[DFT (r2SCAN)] Ca2Rh3CuSb4 (C222), cadmium substitutional on calcium, on 1 of 6 sublattice sites: N(E) within ~0.4 eV of E_F = 0.504 states/eV per atom
[r2SCAN+SOC] TiAuIn2 (P4/mmm), zinc substitutional on indium, on 1 of 16 sublattice sites: N(E) within ~0.4 eV of E_F = 0.537 states/eV per atom
[r2SCAN+D3(BJ)] ordered SrMg0.5Zn0.5 (Fm-3m): N(E) within ~0.4 eV of E_F = 0.761 states/eV per atom
[DFT-PBEsol] PtAg2 (P2/m): N(E) within ~0.4 eV of E_F = 0.417 states/eV per atom